Calculated properties

Task: estimate the r2SCAN ΔSCF on r2SCAN+rVV10 geometries result for a C atom (in C9H24HfN3; bonded to 3 H and C; one of 3 alike) of the adsorbed product of the step N-H* + Hf(NEtMe)4 → N-Hf(NEtMe)3* + HNEtMe on Si(100)-2×1 surface saturated with H–Si–Si–NH₂ dimers, all oriented the same way within a row (coverage 0.85 per nm²) (remark: its lab check passed, but had no case like this; the product may have lower forms).
Answer: core-level C 1s binding energy (from the vacuum level of the adsorbate-free surface, calibrated to one measured line) 289.11 eV

Task: estimate the r2SCAN ΔSCF result for C on O's site next to interstitial H in HfZrO4 [Pc] (polar orthorhombic phase, Hf and Zr in alternate (001) planes, charge -3, on the O site with 2 Hf at 2.13 to 2.25 Å and 2 Zr at 2.13 to 2.26 Å, atom: Hf with 1 H at 2.03 Å, 1 C at 2.10 Å and 6 O at 2.11 to 2.50 Å, 2.0 Å from the defect) (remark: such values missed their lab check, which had only other elements; the frozen core may make Hf's shifts 10 to 20% too large).
Answer: core-level Hf 4f binding-energy shift (relative to the perfect crystal) -1.47 eV, initial-state part of the Hf 4f shift (relative to the perfect crystal) -1.04 eV and final-state (screening) part of the Hf 4f shift (relative to the perfect crystal) -0.43 eV